NiAl [Pm-3m], one I atom captured by the Al monovacancy, 8 Ni and 6 Al around the iodine atom by DFT-r2SCAN (remark: not checked against measurements; the lowest interstitial has a host atom off its site, which may take a high barrier to reach; the small cell strains the interstitial, raising its energy; the lone vacancy reconstructs, with one Ni atom moved from its own site to a site of Al) => binding energy of interstitial I to the vacancy (positive if they attract, without zero-point energy) 7.02 eV, binding energy of interstitial I to the vacancy (positive if they attract, with zero-point energy) 7.02 eV
TaN [P-62m], one I atom captured by the N monovacancy, 5 Ta and 6 N around the iodine atom by PBEsol on rescaled r2SCAN geometries (remark: not checked against measurements; the small cell strains the interstitial, raising its energy; the small cell strains the trapped impurity, raising its energy) => binding energy of interstitial I to the vacancy (positive if they attract, without zero-point energy) 3.30 eV, binding energy of interstitial I to the vacancy (positive if they attract, with zero-point energy from r2SCAN) 3.30 eV
IrO2 [P42/mnm], one I atom captured by the O monovacancy, 4 Ir and 6 O around the iodine atom by PBEsol on rescaled r2SCAN geometries (remark: not checked against measurements; the small cell strains the interstitial, raising its energy) => binding energy of interstitial I to the vacancy (positive if they attract, without zero-point energy) 4.61 eV, binding energy of interstitial I to the vacancy (positive if they attract, with zero-point energy from r2SCAN) 4.61 eV
W [Pm-3n], vacancy-trapped iodine, lowest-energy W site, I coordinated by 14 W by PBEsol on rescaled r2SCAN geometries (remark: not checked against measurements; the small cell strains the interstitial, raising its energy) => binding energy of interstitial I to the vacancy (positive if they attract, without zero-point energy) 10.69 eV, binding energy of interstitial I to the vacancy (positive if they attract, with zero-point energy from r2SCAN) 10.70 eV